## Rh₄CoNi₄(110) surface [I4/mmm], 10.8-Å-thick slab
DFT (LDA) results
density of electronic states g(E) within roughly 0.2 eV on either side of the Fermi level: 1.702 states/eV per atom
spin polarization near EF: -13.43 %
maximum site-projected spin moment: 1.660 Bohr magnetons

## Mg2Cd2ZnTe5 [Cm], neutral Cd vacancy (site 2 of 2), 40-atom cell, from the pure elements
optB88-vdW results
remark: doubtful: it includes the strain energy of another functional's geometry
defect formation enthalpy ΔHf: 2.33 eV

## TiCoNiCu [P4mm]
DFT (PBEsol) results
a: 2.969 Å
unit-cell edge length c: 5.301 Å
crystal density: 8.139 g/cm³
mean nearest-neighbour (NN) spacing: 2.461 Å
closest atom–atom distance: 2.452 Å

## ordered InTe₀.₄Se₀.₂S₀.₄(112̄0) surface [R3̄m], 6.2-Å-thick slab
hybrid DFT (HSE06) results
density of electronic states g(E) within roughly 0.2 eV on either side of the Fermi level: 0.131 states/eV per atom

## RbNa₂SbO₄(100) surface [I4̄2m], 11.9-Å-thick slab
DFT (r2SCAN) results
γ_surf: 0.55 J m⁻²

## hexagonal tungsten silicide [P6₂22], tin substituting for silicon (SnSi), doped with 2.78% tin
HISS results
computed widest band gap in the vicinity of the Fermi level: 0.467 eV
computed electronic gap between occupied and empty levels: 0.467 eV
lab value: WSi2 (hexagonal, P6222): band gap 0.4 eV (film, thermal gap from intrinsic region above 800 K, metastable phase, sheet resistivity vs temperature)

## ordered MoSi₀.₅Ge₁.₅ [Cm]
MACE-MPA-0 (machine-learned potential) results
formation energy per atom: -0.22 eV atom⁻¹

## Sc₈Ta [I4/mmm]
r2SCAN+SOC results
cell volume per atom: 23.8 Å3/atom